formula	symmetry	system	method	calculated energy band gap [eV]
2H-CuAlO2	P63/mmc	-	mBJ	2.2
BaRuRhP2	I-4m2	-	LAK	0.0
monoclinic cadmium mercury sulfide (CdHg₂S₃)	Cc	-	AM05	0.0
orthorhombic MgCuAl intermetallic	Imma	10 GPa	r2SCAN	0.0